DFT results

Formula  Symmetry  Method  Enthalpy of formation [eV atom⁻¹]
Sr3Cd8Ge4  I4/mmm  r2SCAN  -0.38
EuRuRhGe2  I-4m2  r2SCAN  -0.78